With RPBE on r²SCAN geometries, we obtain for Ir migration by the interstitial mechanism in NbSi2 (P6222) (remark: not checked against measurements) a migration barrier Em (∥ [100]) of 1.80 eV, an Em (3D) of 2.20 eV and a solution energy at the highest saddle point, relative to bulk Ir of 3.93 eV.

With optB88-vdW//rev-vdW-DF2, we obtain for the surface dissociation step Hf(NH₂)I₃* + * → Hf(NH)I₃* + H* on Hf/N-terminated HfN(100) (remark: the same calculation in rev-vdW-DF2 missed its lab check) an ETS − EIS, with the adsorbed reactant as initial state of 1.34 eV.